Simulation summary

Calculations on Zn3In2Se6 (space group R3) with r2SCAN+rVV10 yield a computed energy band gap of 1.4 eV.

Calculations on Rb$_2$KScH$_6$ (space group Fm$\bar{3}$m, cubic) with r2SCAN meta-GGA yield an electron DOS mass m$_{de}$ of 1.7 m₀, a N$_c$ at 300 K of 5.8e+19 cm⁻³, a CB1–CB2 separation of 0.64 eV, an effective mass of a hole (m*$_h$) of 2.6 m₀, a DOS effective mass m*$_{DOS}$ (holes) of 9.7 m₀ and an effective density of states in the valence band at 300 K of 7.6e+20 cm⁻³.